Simulation summary

According to r2SCAN+rVV10, a Mo atom (in C10H24MoN3; bonded to 3 N, and to N of the surface) of the adsorbed product of the step N-H* + Mo(NtBu)2(NMe2)2 → N-Mo(NtBu)2(NMe2)* + HNMe2 on (0001)-oriented β-Si$_{3}$N$_{4}$ with surface concentrations of 6.0 × 10¹⁴ NH$_{2}$/cm² and 6.0 × 10¹⁴ NH/cm² (surface concentration Γ = 0.67 nm⁻²) (remark: the product may have lower forms) has a minimum bond distance r$_{min}$(Mo–N) of 1.75 Å, a max. Mo-N bond distance of 1.97 Å, an adsorbate–surface Mo–N bond length of 1.97 Å and a z coordinate relative to the highest non-hydrogen atom of the slab without adsorbate of 1.9 Å. According to r2SCAN+rVV10, a surface Mo atom (bonded to 3 N; 0.3 Å below the surface's top heavy atom; one of 8 alike) of bare (001) β-Mo$_{2}$N has a minimum bond distance r$_{min}$(Mo–N) of 1.99 Å and a max. Mo-N bond distance of 2.14 Å. At the r2SCAN+rVV10 level, a Mo atom (in C10H24MoN3; bonded to 3 N, and to O of the surface) of the adsorbed product of the step O-H* + Mo(NtBu)2(NMe2)2 → O-Mo(NtBu)2(NMe2)* + HNMe2 on (101) surface of α-cristobalite SiO$_{2}$ with a single-silanol density of 4.9 nm⁻² (surface concentration Γ = 0.61 nm⁻²) (remark: the product may have lower forms) shows a minimum bond distance r$_{min}$(Mo–N) of 1.74 Å, a max. Mo-N bond distance of 1.94 Å, an adsorbate–surface Mo–O bond length of 1.92 Å and a z coordinate relative to the highest non-hydrogen atom of the slab without adsorbate of 1.5 Å.